{"formula": "FeCoPd2As2", "sg": "P-4m2, No. 115", "xc": "MACE-MPA-0 (machine-learned potential)", "shear modulus (Hill average) [GPa]": 37.25, "Young's modulus (Hill average) [GPa]": 104.1, "elastic constant C11 [GPa]": 251.0, "elastic constant C12 [GPa]": 141.6, "elastic constant C13 [GPa]": 124.5, "elastic constant C33 [GPa]": 240.5}